Calculated properties

* PNBr2 in Cmc21: DD-r²SCANH theoretical energy gap 6.40 eV